Computed values

Task: estimate the r²SCAN result for BaNbNO₂ [P4mm].
Answer: volume 15 Å³ per atom

Q: What does EAM (force field) give for W2NiAl3 [R-3m] (-4.5% uniaxial strain along [0001], other dimensions held) (remark: doubtful: it relaxed to a cell whose proportions differ from the given one's by over 8%; without LO-TO splitting)?
A: The highest zone-center phonon frequency is 484 cm⁻¹.